Computed values

monoclinic C5H5ClN2 [P21/c, No. 14] by r2SCAN+rVV10 shifted to the HSE06 gap -> refractive index n (λ → ∞) 1.85, high-frequency dielectric constant ε_∞ 3.41, index of refraction at 589 nm 1.91, long-wavelength Δn 0.379, birefringence (λ = 589 nm) 0.425, V-number 19
Cd3MnS4 [P-43m] by r2SCAN+rVV10 -> mean Mn spin moment together with the spin it induces in its surroundings 5 Bohr magnetons
tetragonal Fr3Hg2Cl7 [I4/mmm, No. 139] by HSE06 -> calculated band gap 1.55 eV
tetragonal Ni6Cu2Ga [P42/mnm, No. 136] by r²SCAN -> magnetization M 0.24 μ_B/atom
MnTiTaO6 [P42nm] by r2SCAN+U -> magnitude of C_Q(Ti) 22.6 MHz, highest Ti NQR frequency 4.40 MHz, Ta-site V_zz -24.7 ×10²¹ V/m², EFG asymmetry parameter η at the Ta site 0.41, magnitude of C_Q(Ta) 1892 MHz, highest Ta NQR frequency 398 MHz
orthorhombic Ba3Pt2Bi3 [Cmcm, No. 63] by r2SCAN+rVV10 -> 450 nm reflectance 41 %, 550 nm reflectance 40 %, 633 nm reflectance 35 %, 650 nm reflectance 35 %
tetragonal Ba5Ge3F [I4/mcm, No. 140] by r²SCAN -> L* value 72, CIE a* -1, CIELAB yellow-blue coordinate b* 7, CIE 1976 a,b chroma 7
tetragonal AgTa2O6 [P4/mmm, No. 123] by r²SCAN -> unscreened plasma energy of the conduction electrons 1.52 eV, minimum unscreened plasma energy over polarizations 0.75 eV, lowest-energy plasmon 0.96 eV, transparency window width above the plasmon energy 0.00 eV, opaque-surface solar absorptance α_sol 83 %, T_lum (film thickness 10 nm) 89 %
Zr2Ni2Al [P4/mbm] by r²SCAN -> 450 nm reflectance 53 %, 550 nm reflectance 56 %, 633 nm reflectance 54 %, 650 nm reflectance 55 %
rhombohedral NiCo3O8 [R-3m, No. 166] by r2SCAN+U+rVV10 -> mean Co spin moment together with the spin it induces in its surroundings 1 Bohr magnetons
triclinic CrSnSe2 [P1, No. 1] by r²SCAN -> unsigned on-site spin magnetic moment (Cr, w/ SOC) 3.07 Bohr magnetons
monoclinic HfPt3Al [C2/m, No. 12] by r²SCAN -> 450 nm reflectance 43 %, 550 nm reflectance 50 %, 633 nm reflectance 52 %, 650 nm reflectance 53 %
Ca(AsF3)(AsF6)2 [P212121] by r2SCAN + SOC -> hole-band spin splitting 2 meV, SOC-induced conduction-band spin splitting 3 meV
NaBa3Gd3Si6O20 [Ama2] by r²SCAN -> ΔH_f -3.31 eV/atom
NaTa3O8 [Ibam] by r²SCAN -> Pugh's ductility index (B/G) 2.46, compressional wave velocity 6.18 km s⁻¹, transverse sound velocity 3.18 km s⁻¹, mean sound velocity v_m 3.56 km s⁻¹, Debye temp. 476 K, lower limit of lattice thermal conductivity 1.4 W/(m K)
monoclinic Sr2MgPt2Sn3 [Cm, No. 8] by r²SCAN -> L* value 75, CIE a* 0.00, CIELAB yellow-blue coordinate b* 1, CIE 1976 a,b chroma 1
monoclinic SnGe2I6 [C2/m, No. 12], Sn-119 Mossbauer data by r2SCAN+rVV10 -> tin isomer shift referenced to SnO2 or CaSnO3 4.05 mm/s, QS(Sn) -0.11 mm/s, Sn-site V_zz 1.32 ×10²¹ V/m², EFG asymmetry parameter η at the Sn site 0.15
tetragonal LaAg2Au2 [I4/mmm, No. 139] by r²SCAN -> imaginary part of the dielectric constant due to interband transitions at 0.5 eV 92, imaginary part of the dielectric constant due to interband transitions at 0.75 eV 54, imaginary part of the dielectric constant due to interband transitions at 1 eV 34, imaginary part of the dielectric constant due to interband transitions at 1.25 eV 17, imaginary part of the dielectric constant due to interband transitions at 1.5 eV 11, imaginary part of the dielectric constant due to interband transitions at 2 eV 13
orthorhombic Ba4InNbO8 [Cmmm, No. 65] by r²SCAN -> average volume of barium atoms by Bader partitioning 23.9 Å^3, average volume of indium atoms by Bader partitioning 11.2 Å^3, average volume of niobium atoms by Bader partitioning 8.7 Å^3, average volume of oxygen atoms by Bader partitioning 14.5 Å^3
Sr2Mn(OH)6 [P21/c] by r2SCAN+U shifted to the HSE06 gap -> refractive index n (λ → ∞) 1.68, high-frequency dielectric constant ε_∞ 2.83, index of refraction at 589 nm 1.70, long-wavelength Δn 0.007, birefringence (λ = 589 nm) 0.007, V-number 52
ErPtAs [P63/mmc] by HSE06 (remark: 4f levels left out) -> calculated band gap 0.00 eV
CeUSbN2 [I4mm] by r²SCAN -> ΔH_f -1.55 eV/atom
monoclinic barium tellurite [P21/c, No. 14] by r²SCAN -> m_n* at 14° to the bc-plane normal 1.1 m₀, m_e* at 14° from c 1.5 m₀, effective electron mass in the b direction 4.6 m₀
tetragonal Sr2MgPd3Al4 [P-4m2, No. 115] by r²SCAN -> elastic constant C11 79.9 GPa, elastic constant C12 61.7 GPa, elastic constant C13 69.1 GPa, elastic constant C33 92.7 GPa, elastic constant C44 32.6 GPa, elastic constant C66 25.9 GPa